Task: estimate the rev-vdW-DF2//r2SCAN+rVV10 result for (3-dimethylaminopropyl)dimethylindium adsorbed on bare β-Ga2O3(010) (coverage 0.73 per nm², reacted: split into InC6H15N (on Ga and O) and CH3 (on Ga), 1 In-C bond opened) (remark: not checked against measurements; the surface is metastable, as it has a lower form; other products may be lower).
Answer: energy change on reactive adsorption of the gas-phase molecule (negative if exothermic) -3.17 eV